Calculated properties

We ran r2SCAN on intermetallic NiRhPt$_{2}$ (space group No. 123) and found that its average Bader volume per Ni atom is 9.9 Å³, its average Bader volume per Rh atom is 13.6 Å³ and its average Bader volume per Pt atom is 16.1 Å³.

When BaIrO$_{3}$ (barium iridium oxide) (space group No. 194) is calculated with r2SCAN, the average Bader volume per Ba atom is 23.3 Å³, the average Bader volume per Ir atom is 11.8 Å³ and the average Bader volume per O atom is 12.7 Å³.

We ran r2SCAN on Ca2Ag2Sn (space group P4/mbm) and found that its average Bader volume per Ca atom is 14.6 Å³, its average Bader volume per Ag atom is 28.9 Å³ and its average Bader volume per Sn atom is 37.4 Å³.

We ran r2SCAN+rVV10 on K$_{2}$Sn$_{2}$Se$_{5}$ (potassium tin selenide) (space group No. 15) and found that its average Bader volume per K atom is 21.9 Å³, its average Bader volume per Sn atom is 19.3 Å³ and its average Bader volume per Se atom is 36.9 Å³.

We ran r2SCAN+rVV10 on SrCaSe$_{2}$ (strontium calcium selenide) (space group No. 166) and found that its average Bader volume per Sr atom is 19.1 Å³, its average Bader volume per Ca atom is 14.1 Å³ and its average Bader volume per Se atom is 39.5 Å³.

We ran r2SCAN on Zr$_{2}$MoGe$_{6}$ (zirconium molybdenum germanide) (space group No. 21) and found that its average Bader volume per Zr atom is 14.0 Å³, its average Bader volume per Mo atom is 16.7 Å³ and its average Bader volume per Ge atom is 18.0 Å³.

We ran r2SCAN on intermetallic Y$_{3}$MnPt$_{12}$ (space group No. 123) and found that its average Bader volume per Y atom is 12.1 Å³, its average Bader volume per Mn atom is 9.8 Å³ and its average Bader volume per Pt atom is 18.4 Å³.

When TlNbOBr$_{4}$ (space group No. 5) is calculated with r2SCAN+rVV10, the average Bader volume per Tl atom is 28.8 Å³, the average Bader volume per Nb atom is 11.2 Å³, the average Bader volume per O atom is 14.7 Å³ and the average Bader volume per Br atom is 33.6 Å³.

When HfTiO$_{4}$ (hafnium titanium oxide) (space group No. 109) is calculated with r2SCAN, the average Bader volume per Hf atom is 9.9 Å³, the average Bader volume per Ti atom is 7.0 Å³ and the average Bader volume per O atom is 13.0 Å³.

We ran r2SCAN+U on Co$_{3}$SnO$_{8}$ (cobalt tin oxide) (space group No. 186) and found that its average Bader volume per Co atom is 6.7 Å³, its average Bader volume per Sn atom is 10.2 Å³ and its average Bader volume per O atom is 12.0 Å³.

When GdB$_{6}$ (gadolinium boride) (space group No. 221) is calculated with r2SCAN, the average Bader volume per Gd atom is 16.7 Å³ and the average Bader volume per B atom is 8.7 Å³.

We ran r2SCAN on beta-Cu$_{2}$P$_{2}$O$_{7}$ (space group No. 12) and found that its average Bader volume per Cu atom is 10.2 Å³, its average Bader volume per P atom is 2.7 Å³ and its average Bader volume per O atom is 13.6 Å³.

When CsLaGeI$_{6}$ (space group No. 149) is calculated with r2SCAN+rVV10, the average Bader volume per Cs atom is 41.6 Å³, the average Bader volume per La atom is 23.4 Å³, the average Bader volume per Ge atom is 19.5 Å³ and the average Bader volume per I atom is 55.4 Å³.

We ran r2SCAN on Sc$_{2}$Ni$_{3}$RhSi$_{4}$ (scandium nickel rhodium silicide) (space group No. 115) and found that its average Bader volume per Sc atom is 10.9 Å³, its average Bader volume per Ni atom is 14.8 Å³, its average Bader volume per Rh atom is 19.3 Å³ and its average Bader volume per Si atom is 13.6 Å³.

When Ca$_{4}$MnTa$_{3}$N$_{8}$ (calcium manganese tantalum nitride) (space group No. 166) is calculated with r2SCAN, the average Bader volume per Ca atom is 11.2 Å³, the average Bader volume per Mn atom is 9.6 Å³, the average Bader volume per Ta atom is 10.4 Å³ and the average Bader volume per N atom is 13.5 Å³.

We ran r2SCAN on intermetallic Zr$_{2}$AgSn (space group No. 123) and found that its average Bader volume per Zr atom is 17.4 Å³, its average Bader volume per Ag atom is 22.5 Å³ and its average Bader volume per Sn atom is 26.6 Å³.